Simulation summary

Q: What does GGA-PBE give for hcp Y (space group No. 194)?
A: The E_form is 0.00 eV per atom.

Task: estimate the HSE06+D3 result for Cu2ZnGeO4 (space group P2/m) (no spin).
Answer: E_form -1.19 eV per atom